Computed values

Q: What does r²SCAN give for the (310) surface of Ca3PI3 (I4132)?
A: The γ_surf is 0.31 J/m^2.

Task: estimate the r²SCAN result for the (321) surface of Ta2FeCo3Al2 (Pn-3m).
Answer: γ_surf 2.97 J/m^2